Crystal	Space group	Case	Functional	Remark	Result
Zn₆Pd₃La₂	P6̄2m	(101̄0) surface, 13.2 Å thick	HSE06	doubtful	density of states N(E) averaged over approximately EF ± 0.2 eV 0.399 states/eV per atom
FeCo3Pd2	P3m1	(11-20) surface, 6.5 Å film	HSE06	-	density of states N(E) averaged over approximately EF ± 0.2 eV 0.257 states/eV per atom; spin polarization near the Fermi level -12.51 %; highest spin magnetic moment among all atomic sites 3.327 μ_B